Simulation summary

r2SCAN+rVV10 predicts that Ba4As2Te (I-42d) has a bulk modulus of 33 GPa.
r2SCAN+U gives Cu7V12O33 (P-1) a cell volume per atom of 11.4 Å^3/atom.
r2SCAN+U predicts that MgV2Si4O10(OH)F (P1) has a shear elastic modulus of 26 GPa and a Young's modulus (Y) of 67 GPa.
DFT (r2SCAN) gives TaRh2B2 (P3121) a net magnetic moment μ of 0.00 Bohr magnetons per atom.
DFT (r2SCAN) predicts that ZrHfSr2O6 (P2_1/c) has a calculated E_g of 4.49 eV.
the study of doping limits (r2SCAN+rVV10, against HSE06's band edges) predicts that Li4ZnGe2Te3S4 (C2) has an n-type doping limit below the conduction band minimum of 0.90 eV, a p-type Fermi level limit above E_v of 0.98 eV and a min(n-type doping limit below CBM, p-type doping limit above VBM) of 0.90 eV.
hybrid DFT (HSE06) gives Cd5O10P2 (P2_1/c) a calculated E_g of 3.11 eV.
DFT (r2SCAN) gives WOs3Ir3 (P63/m) a net magnetic moment μ of 0.00 Bohr magnetons per atom.